First-principles data

Within PBEsol on HSE06 geometries, hafnium-site tin adjacent to hafnium-site tin in monoclinic HfO2 (q = +1, S = 1/2, approximately C1 symmetry) is found to have an integrated spin density summed over all Hf sites of -0.04 electrons, an integrated spin density summed over all O sites of 1.05 electrons and an integrated spin density summed over all Sn sites of -0.01 electrons.